Ag3Au2Mg4 (space group P-3m1), neutral Au vacancy, 36-atom cell, from the pure elements by r2SCAN meta-GGA -> E_f 1.64 eV
Mo2NbTi (space group Fm-3m), (1 1 0) face, 6.7 Å film by DFT (PBEsol) -> surface energy σ 2.64 J m-2